Computed values

Q: What does r²SCAN give for Si-site P impurity at the basal 90° Shockley partial dislocation with C core in carborundum (space group P63mc) (4H polytype, Burgers vector 1/3⟨1-100⟩, line along ⟨11-20⟩, glide plane (0001), core structure: glide set, with the single-period reconstruction, one defect per 12.3 Å of line)?
A: The shortest interatomic distance from P in the bulk crystal (charge state +1) is 1.82 Å and the Lowdin charge of P, bulk defect in charge state +1 is 1.30 e.